At the PBEsol level, rhombohedral Zr3Si3N8 (space group R-3m, No. 166) shows a volume of 10.8 Å3/atom.
According to optPBE-vdW, rhombohedral MgZnSe2 (space group R3m, No. 160) (-1.5% isotropic strain within the (0001) plane) has a volume of 24.9 Å3/atom.
At the r²SCAN level, orthorhombic Al2In2PAsSb2 (space group Fmm2, No. 42) (ε_[100] = +2%, uniaxial) shows a volume of 28.2 Å3/atom.
According to PBEsol, tetragonal K4SSe (space group P4/mmm, No. 123) has a volume of 34.9 Å3/atom.